Simulation summary

CCHCCHC adsorbed on Co(0001) by rev-vdW-DF2 → shortest interfacial C–Co bond, adsorbate C to surface Co 1.86 angstrom, maximum C–C bond distance in the adsorbate 1.45 angstrom, length of the C–H bond in the adsorbed state 1.10 angstrom
Cl on O's site in amorphous In-Ga-Zn oxide (In:Ga:Zn = 1:1:4) by DD-PBE0 (remark: a learned potential made the glass; not checked against measurements; the sites that gave a value needn't be typical) → std. dev. of ΔE_r among sites (O vacancy filling, reactant ½Cl2, charge state 0 to +1, Fermi level at the CB minimum) 0.12 eV, std. dev. of ΔE_r among sites (O vacancy filling, reactant ½Cl2, charge state +2 to +1, Fermi level at the CB minimum) 0.26 eV
MeSH adsorbed on bare Rh(111), molecular adsorbate, areal density 1.01 nm⁻² by RPBE (remark: the same calculation in r2SCAN+rVV10 missed its lab check; at best metastable, as a reacted form is lower in r2SCAN+rVV10) → binding energy to the surface (negative if bound) -0.65 eV
the reaction Ti(CH3)2Cp2* → Ti(CH3)Cp2* + CH3* on Si-terminated C54-TiSi2(111) precovered with 8.8 Si per nm², 1.82 nm² cell by RPBE//rev-vdW-DF2 (remark: the search may have missed a lower arrangement of the layer) → saddle-point energy with respect to the gaseous reactant 0.42 eV, change in transition-state energy from the clean surface, with both energies relative to the gas -0.08 eV
beta-Si3N4 (P63/m), B on Si's site next to P on Si's site, charge +1, spin 1/2, about C1 symmetry, nucleus: Si with 4 N at 1.72 to 1.77 Å, 3.25 Å from the atom with the most spin by PBEsol on HSE06 geometries (remark: the isotropic part lacks core polarization) → Fermi-contact hyperfine coupling a for silicon-29 4.73 MHz, ²⁹Si anisotropic hyperfine parameter b (with A∥ = a + 2b) -0.34 MHz
InGaZnO4 (amorphous, low density, 5.24 g/cm³), In atom (bonded to 5 O; 2.64 Å from the defect) at interstitial H (charge +1; as a hydroxyl; nearest metals In at 2.6 Å, Zn at 2.7 Å, Zn at 2.7 Å, Zn at 2.7 Å and Ga at 3.3 Å) by LAK on r²SCAN geometries (remark: such values missed their lab check, which had only other elements; a learned potential made the glass) → ¹¹⁵In quadrupolar coupling constant C_Q 209 MHz
clean TiN(100), reaction RuO4 → RuO3* + O* at a full inhibitor layer of benzenethiol (bound by PhSH → C6H5S* + ½ H2; 2.8 per nm²), less one molecule per cell,, 1.78 nm² supercell, gas pressure 10 Pa by transition-state theory on optB88-vdW//r²SCAN+rVV10 (remark: not checked against measurements; from a constrained structure, not a true saddle; other bonds change too; the inhibitors move aside, over an unknown barrier; with estimated vibrations) → base-10 logarithm of the per-site net rate in s⁻¹ at 150 °C, assuming no competing reactions 4.3, base-10 logarithm of the per-site net rate in s⁻¹ at 250 °C, assuming no competing reactions 4.3, base-10 logarithm of the per-site net rate in s⁻¹ at 350 °C, assuming no competing reactions 4.2
F-loss channel forming RuHF⁻ in DEA to gaseous RuHF2 by r²SCAN-D4//ωB97X-D3(BJ) (remark: not checked against measurements) → E_th (thermochemical, 0 K) 3.28 eV